DFT results

non-crystalline InGaZnO4, O atom (bonded to 3 In and 1 Ga at 1.99 to 2.35 Å), defect-free, melt-quenched sample 7 by HSE06 on r2SCAN geometries (remark: such values missed their lab check; a learned potential made the glass) → quadrupole coupling C_Q of ¹⁷O 3.65 MHz